DFT results

Within r2SCAN, Pd₄InGa₃ [R3, #146] is found to have a ρλ figure of merit along the worst transport axis of 17.0 ×10⁻¹⁶ Ω m².
AcMo3(BO3)4 [R32] was studied in r2SCAN+U, where its volume per atom equals 11.5 A^3/atom.
MnCrF₅ [C2/c, #15] was studied in r2SCAN+U, where its Curie–Weiss temperature equals 17 K. In the lab, MnCrF5 (phase not stated) shows a Curie-Weiss temperature of -16 K (magnetic susceptibility).
SrPd₄Sn₂ [I4/mcm, #140] was studied in r2SCAN, where its ε2 at 0.5 eV excluding the intraband (Drude) term equals 61, its ε2 at 0.75 eV excluding the intraband (Drude) term equals 48, its ε2 at 1 eV excluding the intraband (Drude) term equals 29, its ε2 at 1.25 eV excluding the intraband (Drude) term equals 17, its ε2 at 1.5 eV excluding the intraband (Drude) term equals 13 and its ε2 at 2 eV excluding the intraband (Drude) term equals 10.
Within r2SCAN+U, MgMn6Nb4O18 [P3] is found to have an EFG tensor eigenvalue Vzz for Mg of 0.82 ×10²¹ V/m², an EFG asymmetry (Mg) of 0.00, a magnitude of the Mg quadrupole coupling constant of 3.97 MHz and a highest-frequency Mg NQR line of 1.19 MHz.
Ba₂YZrO₆ [C2/m, #12] was studied in r2SCAN, where its E_form equals -3.28 eV atom⁻¹.
Within r2SCAN, Ti4Ru3Pt [Pmmm] is found to have a color coordinate L* of 78, a CIELAB red-green coordinate a* of 1, a CIELAB b* of -4 and a CIELAB chroma C* of 4.
KCdP₃O₉ [P-6c2, #188] was studied in r2SCAN, where its ⟨V_Bader⟩(K) equals 20.5 Å³, its ⟨V_Bader⟩(Cd) equals 14.2 Å³, its ⟨V_Bader⟩(P) equals 2.9 Å³ and its ⟨V_Bader⟩(O) equals 17.1 Å³.